Computed values

Compound & Symmetry & System & Theory & Remark & Result \\
\hline
amorphous InGaZnO_x (In/Ga/Zn molar ratio 3/1/2) & - & O atom (bonded to 2 In and 2 Zn; 3.70 Å from the defect) at an O vacancy holding one H (charge -1; as H on metal; the missing O was bonded to 4 In; nearest metals In at 1.9 Å, In at 2.0 Å, In at 2.3 Å, In at 2.3 Å and Ga at 3.5 Å) & r²SCAN & such values missed their lab check; a learned potential made the glass; metals trap two of the electrons, and in HSE06 such forms are almost never as stable as charge +1 & ¹⁷O quadrupolar coupling constant C_Q 2.10 MHz; electric-field-gradient (EFG) asymmetry η 0.66 \\
bare Cu(111) versus methylated amorphous SiO2 (a model of SiOCH), with 2.8 Si-CH3 and 1.4 OH per nm² & - & initial uptake of bis(ethylcyclopentadienyl)ruthenium after the inhibitor pivalic acid (100 Pa; a layer with a one-molecule gap in each cell wherever it stays), precursor at 10 Pa & transition-state theory on rev-vdW-DF2//r²SCAN+rVV10 (no better than guessing on published processes) & this method missed its lab check on sticking probabilities; first steps on ideal surfaces, not a film's selectivity; one patch of a glass that a learned potential made; the limits are for a further step that takes 1 s or no time; the slab may have a lower form; this approach missed its lab check on selectivity; uptake on Cu(111) is rough; uptake on SiOCH may be too high & lower bound on the base-10 logarithm of the uptake rate on Cu(111) relative to SiOCH at 150 °C 6.3; log10(uptake rate on Cu(111) / uptake rate on SiOCH) at 150 °C, upper limit 9.2 \\
Cu in the symmetric tilt Σ3(112)/[1$\bar{1}$0] GB of fcc Rh & - & solute concentration at the boundary of 1 atom/0.71 nm² & r²SCAN & only its sign was checked against measurements & Rice-Wang change in cleavage work per impurity atom (negative when embrittling), impurity at its minimum-energy site on either cleaved surface -0.45 eV; solute-induced change in work of separation, with the solute at its most stable site on either fracture surface -0.10 J m⁻² \\
Ta & #229 & copper diffusion by exchange with a vacancy, replacing tantalum, with a tantalum-site vacancy as its partner & RPBE on r²SCAN geometries & not checked against measurements & 3D migration barrier 0.98 eV; E$_{saddle}$,max (solute hops) − E$_{min}$ (solute–vacancy pair) 0.98 eV; E$_b$(solute–vacancy), with E$_b$ > 0 for attraction 0.37 eV \\